At the PET-OMat-S (machine-learned potential) level, Y2Sc4AlN7 (R3m, No. 160) shows an elastic stiffness coefficient c44 of 121.6 GPa, a Poisson's ratio (Voigt–Reuss–Hill average) of 0.226, an isotropic aggregate V_P of 8.518 km s⁻¹, an aggregate shear-wave velocity V_S of 5.068 km s⁻¹ and a θ_D from elastic constants of 730.0 K.
At the SevenNet-0 (machine-learned potential) level, NaLaTi2O6 (P4/mmm, No. 123) shows an elastic stiffness coefficient c44 of 72.62 GPa, a Poisson's ratio (Voigt–Reuss–Hill average) of 0.292, an isotropic aggregate V_P of 7.614 km s⁻¹, an aggregate shear-wave velocity V_S of 4.126 km s⁻¹ and a θ_D from elastic constants of 599.2 K.